Calculated properties

## Cs2HgF4 in I4/mmm, (001) plane strained biaxially by +3%, remaining dimensions unchanged
DFT-LDA results
mean distance to the closest neighbouring atom: 2.423 angstrom
smallest first-neighbour distance of cesium: 2.877 angstrom
d_max from Cs to its first coordination shell: 3.312 angstrom

## Ti2CoCu in P4/mmm, +2% uniaxial strain along [100], other dimensions held
DFT (PBEsol) results
mean distance to the closest neighbouring atom: 2.584 angstrom
smallest first-neighbour distance of titanium: 2.584 angstrom
d_max from Ti to its first coordination shell: 2.619 angstrom

## BiSb3SeTe5 in Cm, (001) plane strained biaxially by -3%, remaining dimensions unchanged
r2SCAN+D3(BJ) results
mean distance to the closest neighbouring atom: 2.984 angstrom
smallest first-neighbour distance of tellurium: 2.955 angstrom
d_max from Te to its first coordination shell: 3.200 angstrom

## SnGeBi4Te8, 2D sheet, +2% uniaxial strain along the shortest lattice vector, other dimensions fixed
DFT (PBEsol) results
mean distance to the closest neighbouring atom: 3.026 angstrom
geometric thickness (center to center of the outermost atoms): 10.96 angstrom
smallest first-neighbour distance of tellurium: 2.996 angstrom
d_max from Te to its first coordination shell: 3.283 angstrom

## FeCoB in Pbcm, +1.5% uniaxial strain along [001], other dimensions held
DFT (PBE) results
mean distance to the closest neighbouring atom: 2.145 angstrom
smallest first-neighbour distance of boron: 2.128 angstrom
d_max from B to its first coordination shell: 2.186 angstrom

## TiW3 in P2/m, ε = +1.5% along [001], all other strain components zero
DFT-LDA results
mean distance to the closest neighbouring atom: 2.700 angstrom
smallest first-neighbour distance of titanium: 2.711 angstrom
d_max from Ti to its first coordination shell: 2.729 angstrom

## Li4Ga4SSe7 in P3m1, at the lattice parameters of In4Ga4SSe7
r2SCAN+D3(BJ) results
mean distance to the closest neighbouring atom: 2.492 angstrom
mean distance between the lithium site and the 4 closest atoms: 2.480 angstrom

## YHf2Ta in Pmm2, on the lattice of YHf2V
DFT (PBE) results
mean distance to the closest neighbouring atom: 3.044 angstrom
mean distance between the tantalum site and the 12 closest atoms: 3.149 angstrom

## Li3Cu in Pm-3m, at the lattice parameters of Au3Cu
DFT (PBE) results
mean distance to the closest neighbouring atom: 2.858 angstrom
mean distance between the lithium site and the 12 closest atoms: 2.858 angstrom

## ordered W0.5Mo0.5Te2, 2D sheet, -1.6% equibiaxial in-plane strain
DFT (PBE) results
mean distance to the closest neighbouring atom: 2.721 angstrom
geometric thickness (center to center of the outermost atoms): 3.663 angstrom
smallest first-neighbour distance of molybdenum: 2.720 angstrom
d_max from Mo to its first coordination shell: 2.722 angstrom

## CaCdSn in P-62m, +1.12% shear strain between [11-20] and [1-100]
DFT-LDA results
mean distance to the closest neighbouring atom: 2.961 angstrom
smallest first-neighbour distance of tin: 2.835 angstrom
d_max from Sn to its first coordination shell: 3.189 angstrom

## α-zirconium monosilicide in Pnma, [010], [100] shear strain component = +2.25%
DFT (PBEsol) results
mean distance to the closest neighbouring atom: 2.569 angstrom
smallest first-neighbour distance of zirconium: 2.690 angstrom
d_max from Zr to its first coordination shell: 2.903 angstrom

## ordered FeSe0.25Te0.75 in P4mm, ε = -4.5% along [100], all other strain components zero
PBE+D3(BJ) results
mean distance to the closest neighbouring atom: 2.468 angstrom
smallest first-neighbour distance of iron: 2.370 angstrom
d_max from Fe to its first coordination shell: 2.572 angstrom

## SnGeSe2 in Pm, +3.6% shear strain between [001] and [010]
DFT (PBEsol) results
mean distance to the closest neighbouring atom: 2.690 angstrom
smallest first-neighbour distance of selenium: 2.617 angstrom
d_max from Se to its first coordination shell: 3.251 angstrom

## B2 MgAg in Pm-3m, (001) plane strained biaxially by +3%, remaining dimensions unchanged
DFT (PBE) results
mean distance to the closest neighbouring atom: 2.945 angstrom
smallest first-neighbour distance of magnesium: 2.945 angstrom
d_max from Mg to its first coordination shell: 2.945 angstrom

## AgFeGa4Se8 in C2, [010], [100] shear strain component = +4.5%
DFT (PBE) results
mean distance to the closest neighbouring atom: 2.435 angstrom
smallest first-neighbour distance of silver: 2.633 angstrom
d_max from Ag to its first coordination shell: 2.645 angstrom

## TiWN2 in R-3m, at the lattice parameters of TiNbN2
DFT (PBE) results
mean distance to the closest neighbouring atom: 2.155 angstrom
mean distance between the tungsten site and the 6 closest atoms: 2.196 angstrom

## InGa3As3Sb in Amm2, +1.5% shear strain between [010] and [100]
DFT (PBEsol) results
mean distance to the closest neighbouring atom: 2.501 angstrom
smallest first-neighbour distance of gallium: 2.461 angstrom
d_max from Ga to its first coordination shell: 2.639 angstrom

## Sn2HfGeN4 in Cm, +3.6% shear strain between [100] and [010]
DFT (PBE) results
mean distance to the closest neighbouring atom: 1.998 angstrom
smallest first-neighbour distance of tin: 2.232 angstrom
d_max from Sn to its first coordination shell: 2.306 angstrom

## Na2PbO2 in C2/c, on the lattice of Ag2PbO2
r2SCAN meta-GGA results
mean distance to the closest neighbouring atom: 2.111 angstrom
mean distance between the sodium site and the 2 closest atoms: 2.105 angstrom

## AgCuO in Cmme, ε = +3.6% along [001], all other strain components zero
DFT (PBE) results
mean distance to the closest neighbouring atom: 1.953 angstrom
smallest first-neighbour distance of copper: 1.839 angstrom
d_max from Cu to its first coordination shell: 1.839 angstrom

## CuIn5S4Se4 in Cmm2, ε = -4.5% along [010], all other strain components zero
r2SCAN meta-GGA results
mean distance to the closest neighbouring atom: 2.451 angstrom
smallest first-neighbour distance of indium: 2.443 angstrom
d_max from In to its first coordination shell: 2.632 angstrom

## LuInAl2As4 in P4/mmm, at the lattice parameters of ScInAl2As4
r2SCAN meta-GGA results
mean distance to the closest neighbouring atom: 2.711 angstrom
mean distance between the lutetium site and the 6 closest atoms: 2.737 angstrom

## CsCNS in Pnma, [010], [001] shear strain component = +2.4%
DFT (PBEsol) results
mean distance to the closest neighbouring atom: 1.785 angstrom
smallest first-neighbour distance of carbon: 1.192 angstrom
d_max from C to its first coordination shell: 1.192 angstrom

## MnFeNi6 in P4/mmm, (001) plane strained biaxially by -3%, remaining dimensions unchanged
DFT (PBEsol) results
mean distance to the closest neighbouring atom: 2.400 angstrom
smallest first-neighbour distance of nickel: 2.400 angstrom
d_max from Ni to its first coordination shell: 2.454 angstrom

## GeSb2S4, 2D sheet, uniaxially strained in-plane by +1.2%, normal to a shortest lattice vector
rev-vdW-DF2 results
mean distance to the closest neighbouring atom: 2.655 angstrom
geometric thickness (center to center of the outermost atoms): 10.02 angstrom
smallest first-neighbour distance of sulfur: 2.507 angstrom
d_max from S to its first coordination shell: 2.892 angstrom
in-plane transverse strain: -0.354 %

## germanium phosphide, 2D sheet, +1.2% equibiaxial in-plane strain
DFT (PBEsol) results
mean distance to the closest neighbouring atom: 2.355 angstrom
geometric thickness (center to center of the outermost atoms): 4.911 angstrom
smallest first-neighbour distance of phosphorus: 2.345 angstrom
d_max from P to its first coordination shell: 2.383 angstrom

## CoNi4Si10 in Immm, ε = +3% along [001], all other strain components zero
DFT (PBE) results
mean distance to the closest neighbouring atom: 2.352 angstrom
smallest first-neighbour distance of nickel: 2.354 angstrom
d_max from Ni to its first coordination shell: 2.408 angstrom

## ordered Zr0.5Ti0.5O2 in Cmmm, [100], [010] shear strain component = +4.5%
DFT (PBEsol) results
mean distance to the closest neighbouring atom: 1.988 angstrom
smallest first-neighbour distance of titanium: 1.958 angstrom
d_max from Ti to its first coordination shell: 1.993 angstrom

## Ir3Al4 in C2/m, at the lattice parameters of Ni3Al4
DFT (PBEsol) results
mean distance to the closest neighbouring atom: 2.405 angstrom
mean first-shell distance ⟨R⟩ for the Ir site: 2.594 angstrom

## In2NAs in Pmn21, on the lattice of In2NSb
r2SCAN meta-GGA results
mean distance to the closest neighbouring atom: 2.352 angstrom
mean distance between the arsenic site and the 7 closest atoms: 3.161 angstrom

## ordered CoGe0.5Si0.5 in P21, ε = +1.5% along [100], all other strain components zero
r2SCAN meta-GGA results
mean distance to the closest neighbouring atom: 2.324 angstrom
smallest first-neighbour distance of germanium: 2.358 angstrom
d_max from Ge to its first coordination shell: 2.836 angstrom